DFT results

SrMg₂Rh₂ in #139, neutral Rh vacancy, 25-atom cell, μ_i = μ_i(pure element)
functional: r2SCAN+D3(BJ)-ATM
E_f: 0.7 eV

SrB₂C₂ in #140
functional: DFT (PBEsol)
lowest zone-centre optic mode frequency (negative when imaginary): 143.5 cm⁻¹